ordered SnSe₀.₃₇₅S₀.₆₂₅ in Cm, No. 8 | DFT-LDA (remark: doubtful: it includes the strain energy of another functional's geometry) | energy of mixing from SnS and SnSe in the Pnma structure 8.506 meV/atom